DFT results

compound & system & functional & remark & result \\
\hline
bare Cu(111) & Cl atom (bonded to C, and to Cu of the surface; one of 2 alike) of intact adsorbed CCl4, coverage 1.14 per nm² & RPBE ΔSCF on r²SCAN+rVV10 geometries & its lab check passed, but had no case like this; at best metastable, as a reacted form is lower & EB(Cl 2p3/2) (EF = 0, calibrated to one experimental line) 199.87 eV \\
bare Al(111) surface & Cl atom (in Cl3Si; bonded to Si; one of 3 alike) of the adsorbed product of the step SiCl4 → SiCl3* + Cl*, coverage 0.91 per nm² & r²SCAN ΔSCF on r²SCAN+rVV10 geometries & its lab check passed, but had no case like this; the product may have lower forms & EB(Cl 2p3/2) (EF = 0, calibrated to one experimental line) 199.26 eV \\
bare Mo(110) surface & Cl atom (bonded to Al, and to 2 Mo of the surface) of intact adsorbed AlMeCl2, coverage 0.89 per nm² & r²SCAN ΔSCF on r²SCAN+rVV10 geometries & its lab check passed, but had no case like this; at best metastable, as a reacted form is lower & EB(Cl 2p3/2) (EF = 0, calibrated to one experimental line) 199.33 eV \\
amorphous Ta2O5 with 4.7 OH per nm² & Cl atom (no bond to the surface; accepting 3 H bonds from O) of reacted SiCl4 (split into Cl3Si (on O) and Cl (with no bond to the surface)), coverage 0.79 per nm² & r²SCAN ΔSCF on r²SCAN+rVV10 geometries & its lab check passed, but had no case like this; one small patch, and a learned potential made the glass; the surface is metastable, as it has a lower form; other products may be lower & binding energy Eb of the chlorine 2p3/2 level with respect to the vacuum level of the surface without adsorbates (calibrated to one measured line) 201.56 eV \\